First-principles data

crystal & symmetry & theory & volume per atom [Å^3/atom] \\
\hline
Ba$_{2}$Pd$_{2}$Zn & Immm, orthorhombic & DFT-r2SCAN & 26.7 \\
MoFeSi$_{2}$ & P2$_{1}$, monoclinic & DFT-r2SCAN & 13.0 \\